HSE06 ΔSCF on r2SCAN+rVV10 geometries run on bare α-quartz SiO2(0001), closed by siloxane bridges, N atom (in C9H24HfN3; bonded to 2 C and Hf; one of 3 alike) of the adsorbed product of the step Hf(NEtMe)4 → Hf(NEtMe)3* + NEtMe*, coverage 0.70 per nm² (remark: its lab check passed, but had no case like this; the product may have lower forms) finished: N 1s binding energy (referenced to the vacuum level of the adsorbate-free surface, calibrated to one measured line) = 403.07 eV
r2SCAN ΔSCF on r2SCAN+rVV10 geometries run on amorphous Al2O3 bearing 7.2 OH groups per square nanometer, N atom (bonded to C and Ta; accepting an H bond from O) of intact adsorbed Ta(NtBu)(NEt2)3, coverage 0.45 per nm² (remark: its lab check passed, but had no case like this; one small patch, and a learned potential made the glass; the surface is metastable, as it has a lower form; at best metastable, as a reacted form is lower) finished: N 1s binding energy (referenced to the vacuum level of the adsorbate-free surface, calibrated to one measured line) = 401.07 eV
HSE06 ΔSCF on r2SCAN+rVV10 geometries run on amorphous HfO2 bearing 6.7 OH groups per square nanometer, N atom (bonded to 2 H and C, and to Hf of the surface) of intact adsorbed MeNH2, coverage 0.84 per nm² (remark: its lab check passed, but had no case like this; one small patch, and a learned potential made the glass) finished: N 1s binding energy (referenced to the vacuum level of the adsorbate-free surface, calibrated to one measured line) = 404.97 eV
HSE06 ΔSCF on r2SCAN+rVV10 geometries run on Ge(100)-2×1 surface saturated with H–Ge–Ge–OH dimers, all oriented the same way within a row, N atom (in C8H25HfN4; bonded to 2 C and Hf; one of 2 alike) of reacted Hf(NMe2)4 (turned into C8H26HfN4O (with H2O from the slab, on Ge and O)), coverage 0.78 per nm² (remark: its lab check passed, but had no case like this; other products may be lower) finished: N 1s binding energy (referenced to the vacuum level of the adsorbate-free surface, calibrated to one measured line) = 401.71 eV
PBEsol ΔSCF on r2SCAN+rVV10 geometries run on bare β-Si3N4(0001), N atom (in C8H21N2Si; bonded to 2 C and Si, and to Si of the surface) of reacted SiH2(NEt2)2 (split into C8H21N2Si (on N and Si) and H (on Si)), coverage 0.67 per nm² (remark: its lab check passed, but had no case like this; the surface is metastable, as it has a lower form; other products may be lower) finished: N 1s binding energy (referenced to the vacuum level of the adsorbate-free surface, calibrated to one measured line) = 405.99 eV, nitrogen 1s core-electron binding energy shift (ΔCEBE) from the same level in the substrate = 3.18 eV